| Compound | Space group | Method | Result |
|---|---|---|---|
| intermetallic Ca3CuIn3Sn2 | P-62m, No. 189 | DFT (r2SCAN) | Im ε_inter at ħω = 3 eV 14; Im ε_inter at ħω = 5 eV 4.7 |
| LaYPdAu | Amm2 | DFT (r2SCAN) | Im ε_inter at ħω = 0.5 eV 69; Im ε_inter at ħω = 0.75 eV 49; Im ε_inter at ħω = 1 eV 30; Im ε_inter at ħω = 1.25 eV 21; Im ε_inter at ħω = 1.5 eV 13; Im ε_inter at ħω = 2 eV 12 |
| lanthanum thallium germanide La2TlGe2 | P4/mbm, No. 127 | DFT (r2SCAN) | Im ε_inter at ħω = 0.5 eV 15; Im ε_inter at ħω = 0.75 eV 21; Im ε_inter at ħω = 1 eV 28; Im ε_inter at ħω = 1.25 eV 35; Im ε_inter at ħω = 1.5 eV 26; Im ε_inter at ħω = 2 eV 22 |
| barium gallium aluminum germanide Ba2GaAl4Ge3 | P-4m2, No. 115 | DFT (r2SCAN) | Im ε_inter at ħω = 0.5 eV 38; Im ε_inter at ħω = 0.75 eV 29; Im ε_inter at ħω = 1 eV 22; Im ε_inter at ħω = 1.25 eV 20; Im ε_inter at ħω = 1.5 eV 18; Im ε_inter at ħω = 2 eV 23 |